Q: What does HSE give for monoclinic LaTaO4 (space group P21/c)?
A: The calculated smallest direct gap is 5.068 eV.

Task: estimate the GGA-PBEsol result for Cs2NaMnH6 (space group P-3m1).
Answer: elastic constant C44 3.66 GPa, largest spin moment on one atom 1.690 μB, Poisson's ratio (Hill average) 0.240, longitudinal speed of sound in a polycrystal 2.615 km/s, transverse speed of sound in a polycrystal 1.529 km/s and elastic Debye temperature 190.7 K